Simulation summary

compound, case, method, remark, "Ge 3d5/2 core-level binding energy (CLBE, from the surface's pre-adsorption vacuum level, aligned to one measured peak) [eV]", Ge 3d5/2 chemical shift referenced to the substrate's own Ge 3d5/2 line [eV], initial-state component of the Ge 3d5/2 binding energy shift with respect to the substrate line [eV], "Ge 3d5/2 XPS shift due to final-state effects, measured from the substrate's own peak [eV]"
"Ge(100)-(2×1), with one OH and one H on each dimer, and every OH on the same side of the row", "surface Ge atom (bonded to H and 2 Ge, and to O of the adsorbate; 1.6 Å below the adsorbate-free surface's top heavy atom) beside reacted O3 (split into O (on Ge) and O2 (on Ge)), coverage 0.78 per nm²", r²SCAN ΔSCF on r²SCAN+rVV10 geometries, a 3p hole stands in for the 3d one; other products may be lower, 34.56, 0.72, 0.24, 0.48